According to HSE06, the Mg5In (10-10) surface in R32 (6.3 Å thick film) (remark: doubtful) has an electronic DOS in a window of about ±0.2 eV centered on the Fermi energy of 0.423 states/eV per atom.